First-principles data

1. ordered In0.75Ga0.25Te0.5Se0.5 (P3m1, No. 156), substitutional Al impurity at the In site (next to 1 In and 3 Se), 1 in 12: PBE+D3(BJ) energy of substitution -0.24 eV
2. ZrTiNO (R3m, No. 160), neutral antisite Ti on the Zr sublattice, 28-atom cell, from the pure elements: PBEsol defect formation enthalpy ΔHf 0.03 eV